Simulation summary

- CH$_3$CH$_2$CH$_3$ surface species on a Mo$_3$Si(110) slab with silicon termination: rev-vdW-DF2 change in zero-point energy upon adsorption -0.01 eV, net Bader charge of the adsorbate -0.02 e, adsorption-induced work function shift Δφ for a surface area of 1.35 nm² per adsorbate -0.25 eV, largest harmonic frequency of the adsorbed species 3002 cm⁻¹
- Al$_3$Ti (I4/mmm), O atoms dispersed at random in the lattice interstices, D0_22 phase, defect concentration 6.2 per 100 lattice sites: DFT (PBEsol) density of states at the Fermi level 0.46 states/(eV atom)
- amorphous In-Ga-Zn-O (In:Ga:Zn = 1:3:2), O atom (neighbours Ga at 1.82 Å (which has 4 O), Ga at 1.92 Å (4 O), Zn at 1.99 Å (4 O)), defect-free, melt-quenched sample 5: r²SCAN ΔSCF (remark: not checked against measurements; a learned potential made the glass) O 1s core-level binding energy shift relative to the O average in the defect-free film -0.38 eV
- wurtzite Al$_{0.75}$Sc$_{0.25}$N alloyed with Y at 16.7% of the cation sites, (0001) film, -2% biaxial strain, one Al$_{28}$Sc$_{12}$Y$_8$N$_{48}$ SQS: r²SCAN+rVV10 cell volume divided by the number of cation sites 24.23 Å³, lattice parameter ratio c/a 1.579, u$_{avg}$ (wurtzite internal parameter) 0.3885, average in-plane stress (positive = tensile, negative = compressive) -5.1 GPa
- aluminum-doped HfO$_2$ in the polar Pca2_1 phase, Al on 6.25% of cation sites with compensating V_O on 1.56% of O sites, Hf$_{30}$Al$_2$O$_{63}$ SQS supercell, one configuration, matched to the polar phase's (001) plane at 0% biaxial strain, own lowest-energy orientation: DFT (r2SCAN) (remark: not checked against measurements) energy relative to the polar o-phase (Pca2_1) film 0.0 meV per formula unit
- methylated amorphous SiO$_2$ with 2.8 × 10¹⁴ Si-CH$_3$/cm² and 1.4 × 10¹⁴ OH/cm² (SiOCH model), diethyl sulfide adsorbed, in-plane cell area 1.45 nm²: ωB97M-V//r²SCAN+rVV10 (remark: not checked against measurements; one patch of a glass that a learned potential made; the slab may have a lower form) energy of molecular adsorption, with negative values meaning bound -0.75 eV
- CH$_2$-bridged OSG (SiCOH) with CH$_2$ at 25% of the bridging sites (modeled as Si$_{32}$C$_{16}$O$_{48}$H$_{32}$), one Xe atom, at rest in the deepest energy well of a single cell, centered 2.72 Å from the closest atom of the undisturbed matrix, with a closest contact of 2.89 Å between Xe and H: r²SCAN+rVV10 (remark: the glass is a bond-switching model) Xe Bader charge 0.04 e, maximum atomic displacement of the glass 0.29 Å, glass strain energy 0.03 eV
- O3 adsorbed on Rh(111) precovered with 1.3 acac per nm², 1.57 nm² cell, acac: acetylacetonate: rev-vdW-DF2 (remark: an adsorbed state may be short-lived; only a state on top of the layer, and a chemisorbed one may have been missed; it may split as it lands) intramolecular O–O bond length of the adsorbed species 1.30 Å
- Fe in place of Ti paired with a vacancy of O at the head-to-tail 90° domain wall on (101) in tetragonal PbTiO3, charge +1, defect at (0.5, 0.5, 0.5) and (0.5, 0.5, 1) of the non-polar parent's cell, one defect per 89 Å² of wall: PBEsol on r²SCAN+rVV10 geometries (remark: not checked against measurements; the periodic cell distorts the wall's potential step; uncorrected for its images' field, which can attract the wall; a lower bound) overall energy barrier for the domain wall to pass the defect, easier direction 0.155 eV, overall migration barrier of the domain wall past the defect in the harder direction 0.581 eV
- 5-atom Au cluster on hydroxylated α-Al$_2$O$_3$(0001), with 15.3 bridging OH per nm², most stable flat-lying geometry: r²SCAN+rVV10 (remark: the flat form isn't level) shortest intracluster Au–Au distance 2.60 Å, shortest distance to a surface O atom 2.25 Å, total Bader charge of the cluster -0.06 e, net Hirshfeld spin moment of the cluster 0.9 μ_B, adhesion energy from a single-point free-cluster reference at the supported geometry (positive if bound) 1.63 eV
- threefold-coordinated Ge atom bonded to two Ge and one O, close to the SiO$_2$/Ge(001) interface, 0.6 Å into the Ge from interface 1, total charge 0, reaction: Ge• + HF → Ge-F + H: LC-ωPBE (remark: one path at one site in one model; the released atom ends up bonded, not free; not checked against measurements) final-state energy on the reaction path, measured from the unreacted neutral dangling bond and isolated HF 0.25 eV, energy of the separated products relative to the separated reactants 0.71 eV
- Cu adatom on Pd(100): transition-state theory on r²SCAN+rVV10 with PBEsol's prefactor (remark: this method missed its lab check on barriers; the slab's magnetism may be an artefact) adatom hop rate per path along the easy diffusion direction at 25 °C 1.0 s⁻¹, adatom hop rate per path along the easy diffusion direction at 100 °C 340 s⁻¹, adatom hop rate per path along the easy diffusion direction at 250 °C 260000 s⁻¹, adatom hop rate per path along the easy diffusion direction at 400 °C 1e+07 s⁻¹
- hydroxylated monoclinic HfO$_2$($\bar{1}$11) with terminal and bridging OH densities of 2.3 and 2.3 nm⁻² respectively, band of the O-H stretch of hydrogen-bonded OH bonded to two Hf (one mode per cell) at the reacting site before the step OH* + CF3COOH → O2CCF3* + H2O, 1.3 nm² per periodic cell: rev-vdW-DF2 average length of the bonds undergoing the stretching vibration 1.012 Å
- wz-GaN:Zn,Hf with 25% Zn and 25% Hf as percentages of all cation sites, no applied stress, one SQS realization with cell contents Ga$_{24}$Zn$_{12}$Hf$_{12}$N$_{48}$: r²SCAN+rVV10 Bader charge of Ga (average) 1.65 e, Bader charge of Zn (average) 1.11 e, Bader charge of Hf (average) 2.33 e, Bader charge of N (average) -1.68 e
- InGaZnO$_4$ (amorphous, low density, 4.75 g/cm³), In atom (bonded to 5 O; 3.90 Å from the defect) at an O vacancy (charge +2; the missing O was bonded to 2 In and 1 Zn; nearest metals In at 2.5 Å, Zn at 2.6 Å, In at 2.7 Å, Ga at 3.3 Å and Ga at 3.6 Å): HSE06 on r²SCAN geometries (remark: such values missed their lab check, which had only other elements; a learned potential made the glass; the structure isn't a minimum in HSE06; includes a lasting rearrangement of the glass; the sign means little, as η is near 1) ¹¹⁵In quadrupolar coupling constant C_Q -131 MHz
- TiSi (Pnma), C migration by the interstitial mechanism: PBEsol on rescaled r²SCAN geometries (remark: not checked against measurements; reaching this path from the most stable site may cost more) 3D migration energy barrier E$_m$ without zero-point correction 1.80 eV, 3D diffusion barrier with r2SCAN zero-point correction 1.78 eV